DFT results

We ran optB88-vdW//rev-vdW-DF2 on the reaction TaNI* → TaI* + N* on N-terminated ε-TaN(10-11) (remark: this method puts whole depositions too far uphill) and found that its reaction energy (each species adsorbed separately) is 0.91 eV.
When an O atom (bonded to 1 In, 1 Ga and 1 Zn at 1.81 to 2.13 Å) in low-density non-crystalline InGaZnO4 (mass density 5.24 g/cm³) (pristine structure from quench run 2) is calculated with HSE06 on r2SCAN geometries (remark: such values missed their lab check; a learned potential made the glass), the quadrupole coupling C_Q of ¹⁷O is 6.32 MHz.
When the point defect Nb_i in diamond cubic Si in Fd-3m, no. 227 (overall spin moment 1 μB when the defect charge is 0, 0 μB when it is -1) is calculated with HSE (remark: such values missed their lab check), the emission width at 0 K (hole capture at charge -1) is 0.11 eV.
We ran one-shot HSE06 on r2SCAN+rVV10 orbitals and geometries on a free-standing brookite TiO2 nanosheet with (100) faces and 6 cation layers (top and bottom surfaces each with 4 H2O added per 28 Å², Miller indices of the 9.2 × 5.4 × 5.1 Å cell) (remark: not checked against measurements; these methods wrongly put other TiO2 phases below rutile) and found that its energy relative to the bulk rutile (P42/mnm) phase and free H2O at 0 K is -254.7 meV per cation and its energy of the crystal that it was cut from relative to the bulk rutile (P42/mnm) phase is -42.7 meV per cation.
When the reaction C6H17N2Si* + H2O → SiMe2(NMe2)2 + OH* at a full inhibitor layer of bis(dimethylamino)dimethylsilane (bound by SiMe2(NMe2)2 → SiC6H17N2* + ½ H2; 2.0 per nm²) on Mo (110), bare (at a gas pressure of 10 Pa, in a 1.54 nm² simulation cell) is calculated with transition-state theory on optB88-vdW//r2SCAN+rVV10 (remark: r2SCAN+rVV10 missed its lab check on layers' densities and losses; includes a rearrangement of the surface; other bonds change too; the loss may only thin the layer), the log10 of the net rate per site in s⁻¹, ignoring competing reactions (150 °C) is -2.5, the log10 of the net rate per site in s⁻¹, ignoring competing reactions (250 °C) is -1.9, the log10 of the net rate per site in s⁻¹, ignoring competing reactions (350 °C) is -1.5 and the log10 of the net rate per site in s⁻¹, ignoring competing reactions (450 °C) is -1.2.
We ran transition-state theory on ωB97M-V//r2SCAN+rVV10 on the reaction Hf(NMe2)4 → HfC8H24N4(H)* (in which the surface's O-H bond parts, with what it took from the surface in brackets; Hf(NMe2)4 = tetrakis(dimethylamido)hafnium) at a full inhibitor layer of pivalic acid (bound by tBuCOOH + OH* → C5H9O2* + H2O; 3.3 per nm²), less one molecule per cell, on amorphous HfO2 with 6.7 OH per nm² (1.19 nm² cell, gas at 10 Pa) (remark: not checked against measurements; an unconfirmed saddle; one patch of a glass that a learned potential made; with estimated vibrations) and found that its log10 of the rate constant of the reaction from the adsorbed state in s⁻¹ (250 °C) is 1.6.
When an O atom (neighbours Ga at 1.86 Å (which has 4 O), Ga at 1.96 Å (4 O), In at 2.27 Å (5 O), In at 2.57 Å (6 O); 2.08 Å from the defect) at an O vacancy (charge 0; the missing O was bonded to 1 In, 2 Ga and 1 Zn; nearest metals In at 1.7 Å, Ga at 2.0 Å, Zn at 2.1 Å, Ga at 2.2 Å and In at 3.7 Å) in amorphous In-Ga-Zn oxide (In:Ga:Zn = 3:1:2) is calculated with r²SCAN (remark: not checked against measurements; a learned potential made the glass; it may ionize in a larger cell; with the core hole its sign may differ), the initial-state O 1s binding-energy shift (relative to its element's mean in the defect-free film) is 0.38 eV and the initial-state O 1s binding-energy shift (relative to the same atom without the defect) is 0.70 eV.
When Ga-site Fe at the (11-20) prism-plane stacking fault in GaN in P63mc, no. 186 (fault vector 1/2[1-101], defect charge q = 0) is calculated with HSE06 on r2SCAN geometries (remark: not checked against measurements), the segregation energy (on the site nearest the fault plane, negative if bound) is -0.108 eV.
We ran HSE on Sc-doped wurtzite AlN with Sc on 16.7% of cation sites, filling adjacent (0001) planes one after another (unstrained Al40Sc8N48 supercell) (remark: this method missed its lab check) and found that its computed band gap (counting any defect levels) is 4.92 eV.
We ran RPBE on the point defect Co_Al in theta-CuAl2 (remark: not checked against measurements) and found that its relaxation volume is -7.6 Å³, its local moment on the solute is 1.0 μB, its change in the total moment from the defect is 1.0 μB, its slope of the formation energy with tensile biaxial strain in the (001) plane is 8 meV/% and its slope of the formation energy with tensile strain under uniaxial stress along [100] is 3 meV/%.
We ran LAK on r2SCAN geometries on an O atom (bonded to 1 In, 1 Ga and 1 Zn; 3.56 Å from the defect) at interstitial H (charge +1; as a hydroxyl; nearest metals Zn at 2.2 Å, Zn at 2.4 Å, Ga at 2.4 Å, Zn at 2.5 Å and Zn at 2.5 Å) in amorphous indium gallium zinc oxide with an atomic ratio of In:Ga:Zn = 1:3:2 (remark: such values missed their lab check; a learned potential made the glass) and found that its quadrupole coupling C_Q of ¹⁷O is 4.77 MHz.
We ran HISS on an interstitial N2 molecule in amorphous In-Ga-Zn oxide (In:Ga:Zn = 2:1:3) (at a site beside a void where it rests at charge 0 as an N2 molecule, with N bonded to no metal, and N bonded to Zn at 2.48 Å, Fermi level at the conduction band minimum, against N2 gas) (remark: a learned potential made the glass; not checked against measurements; without dispersion; one site in one model) and found that its formation energy (charge 0) is 1.46 eV.
When gaseous PdOBr (name: bromooxopalladium) is calculated with binary-encounter-Bethe (BEB) theory on Hartree-Fock orbitals with an ωB97M-V threshold (remark: not checked against measurements; its ionization threshold is unsure; Hartree-Fock's electronic state may differ from DFT's), the electron-impact ionization rate coefficient (Maxwellian electrons, kT = 2 eV) is 3.7e-16 m³/s, the electron-impact ionization rate coefficient (Maxwellian electrons, kT = 3 eV) is 2.8e-15 m³/s, the electron-impact ionization rate coefficient (Maxwellian electrons, kT = 5 eV) is 1.6e-14 m³/s and the electron-impact ionization rate coefficient (Maxwellian electrons, kT = 10 eV) is 7.7e-14 m³/s.
We ran PBE0-D3(BJ)//ωB97X-D3(BJ) on gaseous RuO2Br2 (name: dibromodioxoruthenium) (remark: not checked against measurements) and found that its vertical ionization energy is 9.92 eV, its adiabatic ionization energy is 9.74 eV, its vertical electron affinity is 2.99 eV, its adiabatic electron affinity is 3.44 eV and its anion vertical detachment energy is 3.64 eV.
When cubic Laves phase YIr2 (r2SCAN-optimized geometry) is calculated with PBEsol + Boltzmann transport with a constant mean free path (remark: the same calculation in r2SCAN missed its lab check; the mean Hall coefficient's sign depends on the scattering that is assumed), the ordinary weak-field Hall coefficient at 295 K (negative if electron-like) is 5.14 ×10⁻¹⁰ m³/C.
We ran r2SCAN+SOC + Boltzmann transport on Nb2B3 in Cmcm, no. 63 (remark: the same calculation in r2SCAN missed its lab check) and found that its phonon-limited resistivity at 295 K (along a) is 12.0 μΩ cm, its phonon-limited resistivity at 295 K (along b) is 16.6 μΩ cm, its phonon-limited resistivity at 295 K (along c) is 8.93 μΩ cm and its phonon-limited resistivity at 295 K (averaged over directions) is 11.7 μΩ cm.